DFT results

Task: estimate the r²SCAN+rVV10 result for Sr3Yb2As3 in P63/mcm, No. 193.
Answer: enthalpy of formation -1.25 eV per atom

Q: What does r²SCAN+U+rVV10 give for Cu2Ti5O12 in P21/c, No. 14?
A: The ρ is 4.79 g/cm^3 and the decomposition energy ΔEd (compound minus competing phases) is 68 meV per atom.

Q: What does the study of adsorption in HSE06+D4 (starting from r²SCAN's structures) give for the (0001) surface of La6WO12 in R-3 (slab: large)?
A: The energy of adsorption of OH from the D4-corrected HSE06 hybrid functional is 1.20 eV.

Q: What does PBE0 give for NaAgBeSiS4 in I-4, No. 82?
A: The enthalpy of formation is -0.89 eV per atom.

Q: What does DFT (r2SCAN) give for Sr2V2AsO3 in P2/c, No. 13 (remark: the magnetic order is undecided)?
A: The magnetic moment per atom is 0.00 Bohr magnetons per atom.

Q: What does PET-MAD, by classical dynamics give for PbLu5Y6O18 in Pm, No. 6 (temperature: 1600)?
A: The mean linear thermal expansion coefficient from 300 to 1600 K by molecular dynamics with a universal interatomic potential is 11.6 10⁻⁶/K.

Q: What does DFT (PBEsol) give for Zr2Ni3Ga in P63/mmc, No. 194?
A: The shear modulus μ is 79 GPa and the E is 204 GPa.

Task: estimate the DFT (r2SCAN) result for the Ti3Ga(100) surface in I4/mmm, No. 139.
Answer: workfunction 3.87 eV

Q: What does DFT (r2SCAN) give for the Ba9As2Se6(110) surface in Cmcm, No. 63 (remark: may be polar)?
A: The E_surf is 0.59 J m⁻².

Q: What does DFT (r2SCAN) give for CsTa12Ge3C6Cl6 in P-62m?
A: The magnetic moment per atom is 0.00 Bohr magnetons per atom.

Q: What does DD-r²SCANH with spin-orbit coupling give for Ag2S3 in Fdd2, No. 43?
A: The energy by which the lowest direct gap exceeds the band gap with the DD-r2SCANH functional is 0.06 eV.

Task: estimate the DFT (r2SCAN) result for ScTa2C3 in C2/m, No. 12.
Answer: shear modulus μ 216 GPa and E 514 GPa

Q: What does r²SCAN+U give for MnTi4GeO12 in Cmmm, No. 65?
A: The shear modulus μ is 125 GPa and the E is 318 GPa.

Task: estimate the r²SCAN+rVV10 result for BaSb2Te4 in C2/m.
Answer: magnetic moment per atom 0.00 Bohr magnetons per atom

Q: What does DFT (r2SCAN) give for interstitial hydrogen in MoB in Pnma, No. 62?
A: The change in total cell magnetisation on addition of one hydrogen atom is 0.00 μ_B.

Q: What does r²SCAN+rVV10 give for Sc4ZrN5 in Immm, No. 71?
A: The computed bandgap energy is 0.00 eV.

Q: What does DFT (r2SCAN) give for Li4MgZn3N4 in P-43m?
A: The magnetic moment per atom is 0.00 Bohr magnetons per atom.

Q: What does DFT (r2SCAN) give for the (110) surface of CaCu2In in Fm-3m?
A: The workfunction is 3.10 eV.

Q: What does DFT (r2SCAN) give for the Sc2TiTa2N5(01-18) surface in R-3m, No. 166?
A: The E_surf is 1.86 J m⁻².

Q: What does DFT (r2SCAN) give for Mo?
A: The enthalpy of formation is 0.00 eV per atom.

Q: What does r²SCAN+rVV10 give for Cu2ZnGeTeS3 in Cm?
A: The volume per atom is 20.2 Å3/atom.

Task: estimate the DFT (r2SCAN) result for MgWSiN4 in I-4, No. 82.
Answer: computed bandgap energy 2.88 eV

Q: What does DFT (r2SCAN) give for Pd4Ag3Hg in Amm2, No. 38?
A: The volume per atom is 16.4 Å3/atom.

Task: estimate the hybrid DFT (HSE06) result for Cd3(SH)S2Cl in C2/c, No. 15.
Answer: computed bandgap energy 2.77 eV